[PET-OMat-S+D3(BJ) (machine-learned potential)] Janus SnSSe (P3m1): cell volume per atom = 24.2 Å³/atom
[PBE+D3(BJ)] wurtzite CdS: calculated widest DOS gap near the Fermi level EF = 1.190 eV, calculated energy gap between occupied and unoccupied states = 1.190 eV [measured: band gap = 2.45 eV (298 K)]
[optB88-vdW] AgIn (11-20) (P3m1), thickness t = 8.2 Å: work function φ = 4.12 eV
[DFT-PBE] rhombohedral Sb (R-3m), (11-20) surface, 8.8 Å film: mean NN distance = 2.887 Å, slab thickness between the outermost nuclei = 6.344 Å, shortest interatomic distance = 2.866 Å
[DFT-PBEsol] Cd2ZnS3 (C2): length of lattice vector a = 12.68 Å, lattice parameter b = 5.649 Å, length of lattice vector c = 8.012 Å, volumetric mass density = 4.719 g/cc, mean NN distance = 2.391 Å, conventional unit-cell parameter β = 108.7 deg
[DFT-HSE06] GeSb2Te4 (R3m), 2D sheet, 1 ML (remark: doubtful): valence band maximum below the vacuum level = 5.35 eV
[DFT-PBE] ordered Zr0.5Ti0.5C (11-20) (R-3m), thickness t = 6.4 Å (remark: doubtful): work function φ = 3.25 eV
[AM05] ordered Cs0.5Rb0.5H2PO4 (Pm) (remark: doubtful: it includes the strain energy of another functional's geometry): mixing enthalpy with respect to P21/m RbH2PO4 and P21/m CsH2PO4 = 1.481 meV per atom
[DFT-PBEsol] Ge2TeSe (R3m): elastic stiffness constant C33 = 57.43 GPa, elastic stiffness constant C44 = 39.11 GPa, VRH Poisson's ratio = 0.220, polycrystalline longitudinal sound velocity = 3.850 km s⁻¹, S-wave velocity of the polycrystalline material = 2.307 km s⁻¹, Debye temperature from elastic constants = 263.5 K
[HSE06@PBE] RbAgHfTe3 (P21/m), (010) surface, 8.3 Å film: E_vac − E_CBM = 3.10 eV
[DFT-PBE] ordered AlIn0.5Ga0.5O3 (R3): cell volume per atom = 10.1 Å³/atom
[RPBE] ordered NaTa0.5Nb0.5O3 (R3) (remark: doubtful): direction-averaged hole mass mh (harmonic mean) = 4.342 mₑ